Computed values

InS (P3m1), (10-13) surface | r2SCAN+rVV10 (remark: perhaps lowered by a distortion) | surface energy: 0.31 J/m2
Gd2ICl5 (Pm), (10-2) surface | r2SCAN | surface energy: 0.09 J/m2
MnFe14Ga (Cmmm), (110) surface | r2SCAN | surface energy: 2.39 J/m2
zirconium iron silicide ZrFe₃Si₂ (#191), (303̄1) surface plane | r2SCAN | surface energy: 2.29 J/m2
Fe7Ni3 (C2/m), (20-1) surface | r2SCAN | surface energy: 2.41 J/m2
Fe2MnSi (F-43m), (100) surface | r2SCAN | surface energy: 1.98 J/m2
niobium vanadium boride Nb₂VB₆ (#191), (101̄3) surface plane | r2SCAN | surface energy: 1.92 J/m2
barium yttrium magnesium oxide BaY₂MgO₅ (#62), (1 0 0) surface plane | r2SCAN | surface energy: 1.25 J/m2
Ru₃Sn₇ intermetallic (#229), (1 1 1) surface plane | r2SCAN | surface energy: 1.01 J/m2
HfZr intermetallic (#187), (101̄0) surface plane | r2SCAN | surface energy: 2.20 J/m2
NiAs-type TiSb (P63/mmc), (11-23) surface | r2SCAN | surface energy: 1.17 J/m2
thorium rhodium silicide ThRhSi₃ (#107), (1 1 2) surface plane | r2SCAN | surface energy: 1.36 J/m2
calcium tin oxide Ca₃Sn₂O₇ (#36), (0 1 0) surface plane | r2SCAN+rVV10 | surface energy: 1.45 J/m2
magnesium mercury cadmium sulfide Mg₂HgCdS₄ (#121), (1 1 0) surface plane | r2SCAN+rVV10 (remark: perhaps lowered by a distortion) | surface energy: 0.71 J/m2
BaSr2Ga4 (Immm), (017) surface | r2SCAN | surface energy: 0.58 J/m2
ZnSnAsP (I212121), (001) surface | r2SCAN+rVV10 | surface energy: 0.88 J/m2
Y₂Ga intermetallic (#62), (0 1 0) surface plane | r2SCAN+rVV10 | surface energy: 1.26 J/m2
La₆Rh₃Pd intermetallic (#11), (1 0 1̄) surface plane | r2SCAN | surface energy: 0.65 J/m2
chalcopyrite copper aluminum disulfide, (1 0 1) surface plane | r2SCAN | surface energy: 0.63 J/m2
titanium nitride Ti₃N (#167), (112̄6) surface plane | r2SCAN | surface energy: 2.40 J/m2
Bi3ScS6 (R-3), (11-20) surface | r2SCAN+rVV10 | surface energy: 0.41 J/m2
hafnium nickel silicide HfNi₂Si₃ (#139), (1 1 4) surface plane, treated as non-magnetic | r2SCAN | surface energy: 1.87 J/m2
SnGeTe2 (Pm), (111) surface | r2SCAN+rVV10 | surface energy: 0.37 J/m2
scandium nickel iridium silicide ScNiIrSi₃ (#139), (1 0 1) surface plane, treated as non-magnetic | r2SCAN (remark: perhaps lowered by a distortion) | surface energy: 1.64 J/m2